First-principles data

Crystal	Symmetry	System	Theory	Remark	Result
trigonal Nb2Mo2S3Se5	P3m1	Sb_{Se} (site 2 of 5), 1 in 15	GFN1-xTB (tight binding)	-	DOS within ~0.4 eV of EF 0.743 states/eV per atom
orthorhombic Ba4Pt8As3P	C222	-	OFR2	-	atomic volume 26.9 Å³ per atom
ThSi2-type YSi2	I41/amd	Ta substituting for Y, 1 in 10	DFT (r2SCAN)	-	energy of substitution 3.16 eV
L12 TiRh3	-	(111) surface plane, 6.6 Å film	DFT-LDA	-	DOS within ~0.2 eV of EF 1.283 states/eV per atom
orthorhombic Co2Pt6Ni	Fmmm	-	DFT (PBEsol)	-	softest optical mode frequency at q = 0 (negative if unstable) 95.33 1/cm
monoclinic NbV6Mo2	C2/m	(100) surface plane, 9.1 Å film	hybrid DFT (HSE06)	doubtful: it includes the strain energy of another functional's geometry	surface energy 2.88 J/m²
trigonal La2PbCl2	P-3m1	neutral Vac_{Cl}, 30-atom cell	r²SCAN+D3(BJ)	-	average outward movement of the atoms coordinating the defect site -0.063 Å; greatest distance moved by any host atom 0.160 Å
hexagonal Ti5In	P-62m	-	OFR2	-	DOS within ~0.4 eV of EF 1.131 states/eV per atom